Simulation summary

[DFT-HSE06] Ge dangling bond backed by Si_2Ge, with added Cl, in the interface region of SiO2 on a strain-relaxed Si0.5Ge0.5(001) substrate, depth in Si0.5Ge0.5 = 1.4 Å, relative to interface 1 (remark: one site in one model; shallow levels aren't counted; a lower structure may be missing): stable charge across the gap of Si0.5Ge0.5 = 0.00 e
[DFT-r2SCAN] alpha-aluminum(III) oxide (space group #167), C incorporated on the O sublattice, spin-polarized, total moment 1 μB at charge state +1 and 2 μB at charge state 0 (remark: one charge is never the lowest (negative U); a lower electronic state was found; one vibration describes it poorly; from an extrapolated curve; such barriers missed their lab check, and real ones can be far lower): classical capture barrier from the configuration-coordinate curves (electron capture at charge +1) = 0.02 eV
[transition-state theory on r2SCAN+rVV10] adsorbate-free Cu(111), reaction Me* → CH2* + H* (ligand's decomposition on a metal; following CH4 → Me* + H), 0.88 nm² slab cell: log10 of the rate constant of crossing the barrier in s⁻¹ (100 °C) = -3.4, log10 of the rate constant of crossing the barrier in s⁻¹ (200 °C) = 0.1, log10 of the rate constant of crossing the barrier in s⁻¹ (300 °C) = 2.4, log10 of the rate constant of crossing the barrier in s⁻¹ (400 °C) = 4.0
[r2SCAN+rVV10 on r2SCAN geometries] single Ga interstitial in amorphous SiOₓ, x = 1.75, midgap Fermi level (remark: not checked against measurements; the glass is a bond-switching model): most stable charge state = 1 e
[r2SCAN+rVV10] clean Si0.5Ge0.5(001)-2×1, band of the umbrella of SiH3 bonded to Si (one mode per cell) at the reacting site after the step Si2H6(g) → Si2H5* + H* (at the two atoms of one dimer (bare Si and bare Si)), 2.5 nm² cell (remark: the product may have lower forms): harmonic wavenumber = 855 cm-1, harmonic wavenumber with D in place of H = 637 cm-1
[HSE06 on r2SCAN geometries] amorphous In-Ga-Zn oxide (In:Ga:Zn = 3:2:1), O atom (bonded to 3 In; to 4 In without the defect; 2.40 Å from the defect) at an O vacancy holding two H (charge +2; as one H on metal and a hydroxyl; the missing O was bonded to 2 In, 1 Ga and 1 Zn; nearest metals Zn at 1.8 Å, Ga at 1.9 Å, In at 2.8 Å, In at 2.8 Å and In at 3.2 Å) (remark: such values missed their lab check; a learned potential made the glass; the sign means little, as η is near 1): quadrupole coupling C_Q of ¹⁷O = -4.95 MHz
[G0W0@ωB97X-D3(BJ)//ωB97X-D3(BJ)] gaseous Co(acac)3, name: tris(acetylacetonato)cobalt (remark: not checked against measurements): binding energy of occupied level 1 (counted from the highest, with levels of like energy grouped) = 8.1 eV, binding energy of occupied level 2 (counted from the highest, with levels of like energy grouped) = 8.3 eV, binding energy of occupied level 3 (counted from the highest, with levels of like energy grouped) = 9.4 eV, binding energy of occupied level 4 (counted from the highest, with levels of like energy grouped) = 9.5 eV, binding energy of occupied level 5 (counted from the highest, with levels of like energy grouped) = 9.9 eV, binding energy of occupied level 6 (counted from the highest, with levels of like energy grouped) = 10.0 eV
[rev-vdW-DF2] the reaction HCOOH* → HCOO* + H* on Mo(321) precovered with 2.7 CH2CHCH2 per nm², 1.11 nm² cell: O-H distance in the transition state (breaking bond) = 1.28 Å, magnitude of the transition state's imaginary frequency (rigid slab) = 1307 cm-1, net Bader charge on the adsorbate in the transition state = -1.28 e, zero-point correction to the forward barrier = -0.17 eV